| Formula | System | Method | Remark | Result |
|---|---|---|---|---|
| polar o-phase (Pca21) ZrO2 (010) film with 2 layers of metal ions and vacuum on both sides | polar axis [001], F-substituted surfaces, 2 O per 27 Å² on each face exchanged for 2 F apiece | HSE06 on r2SCAN+rVV10 geometries | not checked against measurements; the film left that phase as it relaxed, and what it became depends on the search; rough, as the bare film leaves this phase | ΔE_rxn per O exchanged for 2 F (clean-slab reference, HF consumed, H2O formed, negative if favored) -2.190 eV |
| polar o-phase (Pca21) Hf0.5Zr0.5O2 (001) film with 6 layers of metal ions and vacuum on both sides | polar axis c, Hf and Zr in alternate planes, in-plane lattice relaxed, with areas as cut, with 1 × (OH⁻ added on the positive face and H⁺ added on the negative face) per 26 Å² cell | LDA on r2SCAN+rVV10 geometries | not checked against measurements; rough, as the bare film leaves this phase | H2O adsorption energy per pair of charges placed on the faces, relative to the clean slab (negative if exothermic) 0.104 eV |
| polar o-phase (Pca21) HfO2 (001) film with 6 layers of metal ions and vacuum on both sides | polar direction c, O → 2 F exchanges at a density of 2 per 26 Å² per surface, face signs follow the as-cut polarization | one-shot HSE06 on r2SCAN+rVV10 orbitals and geometries | not checked against measurements; the film left that phase as it relaxed, and what it became depends on the search; rough, as the bare film leaves this phase | ΔE_rxn per O exchanged for 2 F (clean-slab reference, HF consumed, H2O formed, negative if favored) -2.383 eV |